First-principles data

compound; space group; system; functional; total magnetic moment per atom [Bohr magnetons per atom]
Pb2U; Cmmm; (100) slab, 4.5 Å film; DFT-LDA; 0.47